First-principles data

With HSE06 on r2SCAN geometries, we obtain for an O atom (bonded to 1 In, 1 Ga and 2 Zn; 3.45 Å from the defect) at an O vacancy holding one H (charge +1; as H on metal; the missing O was bonded to 2 In, 1 Ga and 1 Zn; nearest metals Ga at 1.7 Å, In at 2.4 Å, Zn at 2.6 Å, In at 2.8 Å and Zn at 3.2 Å) in InGaZnO4 in the amorphous phase (remark: such values missed their lab check; a learned potential made the glass; the sign means little, as η is near 1) a quadrupole coupling C_Q of ¹⁷O of 3.36 MHz.

Calculations on the reaction [C5H13O2Si]* + Mo(cht)(CO)3 → [C5H13O2Si]Mo(cht)(CO)2* + CO (Mo(cht)(CO)3 = tricarbonyl(cycloheptatriene)molybdenum) at a full inhibitor layer of trimethoxy(propyl)silane (bound by Si(nPr)(OMe)3 + H* → SiC5H13O2* + CH4O; 2.8 per nm²), less one molecule per cell, on OH-terminated amorphous SiO2 (4.1 OH nm⁻²) (1.45 nm² surface unit cell) with ωB97M-V//r2SCAN+rVV10 (remark: not checked against measurements; from a constrained structure, not a true saddle; one patch of a glass that a learned potential made; the constraint may raise the top; the slab has a lower form) yield a transition-state energy (relative to the separated reactants) of 0.96 eV and an activation barrier (from the adsorbed state) of 1.99 eV.